DFT results

r2SCAN predicts that BaHf2O5 [C2/m] (remark: without LO-TO splitting) has a highest zone-center phonon frequency of 797 cm-1.